Q: What does rev-vdW-DF2 give for HCOOH on the TMM-covered Ru(10-15) surface (2.2 TMM nm⁻²) (1.35 nm² cell, tmm: trimethylenemethane) (remark: this method missed its lab check on clean surfaces; the layer rearranges into a lower form than its reference; an adsorbed state may be short-lived; the search may have missed a lower arrangement of the layer)?
A: The E_ad (negative = bound) is -1.28 eV and the E_ads − E_ads(clean surface), positive if weaker is 0.03 eV.

Q: What does optB88-vdW//rev-vdW-DF2 give for TaF₅ on the Al-terminated (110) surface of Al₃Ta precovered with 17.9 Ta/nm² (A = 1.4 nm²) (remark: the same calculation in rev-vdW-DF2 missed its lab check on clean surfaces; an adsorbed state may be short-lived; it may split as it lands)?
A: The E_ad (negative = bound) is -4.55 eV and the E_ads − E_ads(clean surface), positive if weaker is -2.21 eV.

Q: What does rev-vdW-DF2//r2SCAN+rVV10 give for atomic N adsorbed on hydroxylated α-Al2O3(0001), with 5.1 terminal OH and 5.1 bridging OH per nm² (at an adsorbate coverage of 0.73 per square nanometre) (remark: not checked against measurements; at best metastable, as a reacted form is lower in r2SCAN+rVV10)?
A: The energy of adsorption, negative when adsorption is favorable is -0.14 eV and the E(adsorbate/surface) − E(surface) − ½E(N₂) is 5.02 eV.

Task: estimate the rev-vdW-DF2 result for N₂ adsorbed on a (110) molybdenum surface already carrying 2.3 acetylacetonate groups per square nanometer (1.75 nm² cell, acac: acetylacetonate) (remark: this method missed its lab check on clean surfaces; the layer rearranges into a higher form than its reference, and a lower one may exist; the layer has a lower arrangement that the search missed).
Answer: E_ad (negative = bound) -1.25 eV

Task: estimate the r2SCAN+rVV10 result for EtOH adsorbed on α-quartz SiO2(10-10) with 7.6 vicinal silanols per nm² (coverage 0.76 × 10¹⁴ cm⁻², molecular state) (remark: this method missed its lab check).
Answer: energy of adsorption, negative when adsorption is favorable -0.82 eV

Task: estimate the optB88-vdW//rev-vdW-DF2 result for WOCl₄(ads) on Si-terminated t-WSi₂(112) (Cl precoverage = 6.4 nm⁻²) (A = 1.24 nm²) (remark: the same calculation in rev-vdW-DF2 missed its lab check on clean surfaces; the surface itself rearranges; the layer has a lower arrangement that the search missed; may include a further rebuilding of the surface).
Answer: E_ad (negative = bound) -0.71 eV

Q: What does r2SCAN+rVV10//rev-vdW-DF2 give for CH₂CHCCH adsorbed on the Rh (100) facet (remark: the same calculation in rev-vdW-DF2 missed its lab check)?
A: The E_ad (negative = bound) is -4.63 eV and the formation energy (reference species: CH₄(g), H₂(g)) is 3.00 eV.

Q: What does RPBE//rev-vdW-DF2 give for Mo(CO)₆/CH₃-covered tetragonal MoSi₂(112) (Si-terminated, 4.8 CH₃/nm²) (A = 1.65 nm²) (remark: the same calculation in rev-vdW-DF2 missed its lab check on clean surfaces)?
A: The E_ad (negative = bound) is 0.22 eV.

Q: What does RPBE-D3//r2SCAN+rVV10 give for Cl₂ on hydroxylated monoclinic HfO₂(001) with 7.6 bridging OH per nm² (coverage 0.95 × 10¹⁴ cm⁻², molecular state) (remark: not checked against measurements)?
A: The energy of adsorption, negative when adsorption is favorable is -0.40 eV.

Q: What does r2SCAN+rVV10 give for HBr on (111)-oriented diamond with a single hydrogen atom bonded to every surface carbon (coverage 1.14 × 10¹⁴ cm⁻², molecular state) (remark: not checked against measurements)?
A: The energy of adsorption, negative when adsorption is favorable is -0.16 eV.

Task: estimate the rev-vdW-DF2 result for Cu(Me-amd) adsorbed on Al-terminated θ-CuAl2(001) precovered with 6.2 C2H5 per nm² (1.46 nm² cell, Me-amd: N,N'-dimethylacetamidinate) (remark: this method missed its lab check on clean surfaces; the surface itself rearranges; the layer rearranges into a higher form than its reference, and a lower one may exist; the layer has a lower arrangement that the search missed).
Answer: E_ad (negative = bound) -2.52 eV